Simulation summary

SnSiGe2 (space group P-4m2) by PBEsol on HSE06 bands + SOC → μ<sub>h</sub> (⊥ c, 300 K) 3394 cm²/Vs, μ<sub>p</sub> (∥ strained plane, avg., 300 K) 3394 cm²/Vs
ordered Ba<sub>0.5</sub>Sr<sub>0.5</sub>CuZn (space group P-3m1, #164) by r²SCAN → computed bandgap 0.00 eV
NiAuPb<sub>2</sub> (space group P-3m1, #164) by PBEsol+DMFT → maximum dynamically screened moment of a d shell in the paramagnetic state 0.112 μ_B, largest instantaneous d-shell magnetic moment 0.971 μ_B, mass enhancement m*/m 1.239
Ag<sub>3</sub>AlGa<sub>2</sub>O<sub>6</sub> (space group C2/m, #12) by vdW-DF2 (remark: doubtful) → m<sub>h</sub>* (harmonic average over directions) 1.291 m0
HfZrO4 (space group Pmn21) by HSE (remark: doubtful: it includes the strain energy of another functional's geometry) → mixing energy relative to HfO<sub>2</sub> and ZrO<sub>2</sub> in the Pnma structure 0.844 meV atom⁻¹
ordered Hg<sub>0.8</sub>Mg<sub>0.2</sub>S (space group R-3m, #166) by optB86b-vdW (remark: doubtful) → DOS near E<sub>F</sub> (about ±0.2 eV) 0.400 states/eV per atom
Mg2Mo3O8 (space group P63mc) by GGA-PBEsol (remark: doubtful: the cells may differ in a second way, such as a distortion that only some of them made, so their differences needn't come from the stated change) → E<sub>form</sub> -2.25 eV per atom
Pb<sub>3</sub>SnS<sub>3</sub>Se (space group R3m, #160) by mBJ (remark: doubtful: the cell may not be fully relaxed) → computed minimum direct energy gap 0.783 eV
B<sub>2</sub>NP (space group Pmn2<sub>1</sub>, #31) by GFN1-xTB (tight binding) → lowest optical phonon frequency at Γ (imaginary shown as negative) 208.8 1/cm
LiHfRhPb (space group F-43m, #216) by r²SCAN → cell volume per atom 17.1 Å³ per atom
Ba<sub>3</sub>SrNb<sub>2</sub>O<sub>9</sub> (space group P-3m1, #164), -3% biaxial strain in the (10-10) plane by SCAN0 → computed bandgap 5.52 eV
tetragonal Mn<sub>3</sub>Ge by N12 (remark: not the ground state) → DOS near E<sub>F</sub> (about ±0.2 eV) 0.770 states/eV per atom, mean Fermi speed 2.607 10⁵ m/s, DOS spin polarization near E<sub>F</sub> -13.59 %, largest local spin magnetic moment μ<sub>spin</sub> 1.727 μ_B; vs expt.: ordered moment 3.3 μB (D0_22, for Mn, 298 K, composition Mn3.4Ge, site I, alternative solution)
LiMgAgTe<sub>2</sub> (space group I-4m2, #119) by GGA-PBEsol → m<sub>h</sub>* (harmonic average over directions) 0.460 m0
Zr<sub>2</sub>Ti<sub>3</sub>VO<sub>2</sub> (space group Imm2, #44) by HSE → DOS near E<sub>F</sub> (about ±0.4 eV) 0.441 states/eV per atom, maximum zone-centre phonon frequency ω<sub>max</sub> of the modelled cell 538.8 1/cm, mixing energy relative to ZrTi<sub>2</sub>O and ZrV<sub>2</sub>O in the Cmmm structure 17.78 meV atom⁻¹
KTlS (space group P21/m) by PET-OMat-S+D3(BJ) (machine-learned potential) → E<sub>form</sub> -0.82 eV per atom
BaMgCu2P2 (space group P-3m1), +0.5% biaxial strain in the (11-20) plane by BEEF-vdW → DOS near E<sub>F</sub> (about ±0.2 eV) 0.079 states/eV per atom, total energy per atom referenced to zero strain 0.384 meV atom⁻¹, average in-plane stress (tensile positive) 0.661 GPa